| formula | system | functional | remark | C_Q(⁹¹Zr) [MHz] | asymmetry parameter η | ∫(ρ↑ − ρ↓) dV over the atom's Voronoi cell [electrons] | atomic s spin population ρ_s (PAW sphere) [electrons] | N_p↑ − N_p↓ in the atom's PAW sphere [electrons] | d-orbital spin population in the atom's PAW sphere [electrons] |
|---|---|---|---|---|---|---|---|---|---|
| monoclinic ZrO₂ | substitutional Se on the O site (Se_O), charge +1, spin 1/2, on the O site with 3 Zr at a mean 2.09 Å, about C1 symmetry, nucleus: Zr with 6 O at 2.03 to 2.25 Å and 1 Se at 2.95 Å, 2.95 Å from the atom with the most spin | HSE06 hybrid DFT | this charge is never the stable one | -47.8 | 0.71 | 0.027 | 0.002 | 0.001 | 0.009 |